DFT results

V2MoCr in P4/mmm, (110) surface, 6.3 Å film by r²SCAN+rVV10 => work function 4.9 eV
Y4AuAl3 in P4/mmm, tetragonal, (110) facet, 7.6 Å film by DFT-PBEsol => work function 3.7 eV
LiNbIrAl in F-43m, cubic, (110) facet, 6.5 Å film by HISS (remark: doubtful) => work function 3.7 eV
ordered Hf1.5Zr0.5CSn in P3m1, trigonal, (11-20) facet, 5.0 Å film by DFT-PBEsol => work function 3.4 eV
Zr2Co2Au in P4/mbm, tetragonal, (100) facet, 10.3 Å film by DFT-PBEsol => work function 3.7 eV
ScPdAuZn in F-43m, cubic, (110) facet, 6.8 Å film by r²SCAN+D3(BJ) => work function 4.1 eV
CoNiCuAl3 in P4mm, tetragonal, (110) facet, 6.1 Å film by SOGGA => work function 4.8 eV
La4GaSb in C2/c, (100) surface, 12.3 Å film by DFT (r2SCAN) => work function 2.6 eV
Ti5Fe4Ga in P4/mmm, tetragonal, (101) facet, 5.7 Å film by DFT-PBEsol => work function 4.0 eV
CrIrNi, (010) film, about 8 Å thick (on the ordered crystal's own axes), with Mn for the outermost Cr by DFT (LDA) (remark: doubtful) => work function 5.2 eV
MoPt3Cu2 in P4/mmm, tetragonal, (101) facet, 5.3 Å film by DFT-PBEsol => work function 5.3 eV
CaMgAu2, slab model of the (10-10) surface, about 9 Å thick (on the ordered crystal's own axes), with Pd for the outermost Au by vdW-DF-C09 => work function 2.8 eV
Ni3Fe in P63/mmc, hexagonal, (0001) facet, 4.0 Å film by optB86b-vdW+SOC => work function 5.2 eV
TiPd in P4/mmm, tetragonal, (110) facet, 9.9 Å film by HISS => work function 4.0 eV
B3N2As in I-4m2, (100) surface, 7.1 Å film by LAK (remark: doubtful) => work function 3.9 eV
SrPdCuGe2 in I-4m2, tetragonal, (100) facet, 4.3 Å film by BEEF-vdW => work function 3.8 eV